Calculated properties

1. CuMg2AlSe4 (I-42m): r2SCAN+rVV10 with the gap of HSE06, with independent particles film's extinction coefficient k at 633 nm 0.00, film's refractive index n at 633 nm 2.37
2. ilmenite TiMgO3: r2SCAN with the gap of HSE06, with independent particles film's extinction coefficient k at 633 nm 0.00, film's refractive index n at 633 nm 2.09
3. trigonal ZnMg2O3 (P-3m1): r2SCAN with the gap of HSE06, with independent particles film's extinction coefficient k at 633 nm 0.00, film's refractive index n at 633 nm 1.81
4. monoclinic Ti6Li2O13 (C2/m): r2SCAN with the gap of HSE06, with independent particles film's extinction coefficient k at 633 nm 0.00, film's refractive index n at 633 nm 2.13
5. triclinic Sn4ZrO10 (P-1): r2SCAN with the gap of HSE06, with independent particles film's extinction coefficient k at 633 nm 0.00, film's refractive index n at 633 nm 1.99
6. YMoN3 (Pna21): r2SCAN with the gap of HSE06, with independent particles film's extinction coefficient k at 633 nm 0.00, film's refractive index n at 633 nm 3.78
7. rhombohedral SnGeO3 (R-3): r2SCAN+rVV10 with the gap of HSE06, with independent particles film's extinction coefficient k at 633 nm 0.00, film's refractive index n at 633 nm 2.15
8. InLiSiO4 olivine: r2SCAN with the gap of HSE06, with independent particles film's extinction coefficient k at 633 nm 0.00, film's refractive index n at 633 nm 1.74
9. trigonal Zn4MgTe5 (P3m1): r2SCAN with the gap of HSE06, with independent particles film's extinction coefficient k at 633 nm 0.00, film's refractive index n at 633 nm 2.82
10. triclinic Ta2InBiO8 (P-1): r2SCAN+rVV10 with the gap of HSE06, with independent particles film's extinction coefficient k at 633 nm 0.00, film's refractive index n at 633 nm 2.29
11. orthorhombic Pb2SrBaO6 (Pmn2_1): r2SCAN with the gap of HSE06, with independent particles film's extinction coefficient k at 633 nm 0.55, film's refractive index n at 633 nm 2.66
12. triclinic Bi10Ca2O17 (P1): r2SCAN+rVV10 with the gap of HSE06, with independent particles film's extinction coefficient k at 633 nm 0.00, film's refractive index n at 633 nm 2.39
13. trigonal GaBiTeO6 (P-31c): r2SCAN with the gap of HSE06, with independent particles film's extinction coefficient k at 633 nm 0.00, film's refractive index n at 633 nm 2.15
14. trigonal AlBiTeO6 (P312): r2SCAN+rVV10 with the gap of HSE06, with independent particles film's extinction coefficient k at 633 nm 0.00, film's refractive index n at 633 nm 2.11
15. CuMg2GaSe4 (I-42m): r2SCAN+rVV10 with the gap of HSE06, with independent particles film's extinction coefficient k at 633 nm 0.00, film's refractive index n at 633 nm 2.56
16. monoclinic ReSrN3 (P2_1/c): r2SCAN+rVV10 with the gap of HSE06, with independent particles film's extinction coefficient k at 633 nm 0.00, film's refractive index n at 633 nm 2.76
17. orthorhombic SiS2 (Fdd2): r2SCAN with the gap of HSE06, with independent particles film's extinction coefficient k at 633 nm 0.00, film's refractive index n at 633 nm 2.26
18. rhombohedral TiMoP3O12 (R-3): r2SCAN with the gap of HSE06, with independent particles film's extinction coefficient k at 633 nm 0.12, film's refractive index n at 633 nm 1.82
19. tetragonal BiAgOTe (P4/nmm): r2SCAN+rVV10 with the gap of HSE06, with independent particles film's extinction coefficient k at 633 nm 0.67, film's refractive index n at 633 nm 4.47
20. trigonal ZnMgSeS (P3m1): r2SCAN with the gap of HSE06, with independent particles film's extinction coefficient k at 633 nm 0.00, film's refractive index n at 633 nm 2.29
21. triclinic TiNa4O4 (P-1): r2SCAN with the gap of HSE06, with independent particles film's extinction coefficient k at 633 nm 0.00, film's refractive index n at 633 nm 1.70
22. orthorhombic AlCdSbS (Pmn2_1): r2SCAN+rVV10 with the gap of HSE06, with independent particles film's extinction coefficient k at 633 nm 0.04, film's refractive index n at 633 nm 3.04
23. tetragonal TiZrPb2O6 (P4mm): r2SCAN with the gap of HSE06, with independent particles film's extinction coefficient k at 633 nm 0.00, film's refractive index n at 633 nm 2.44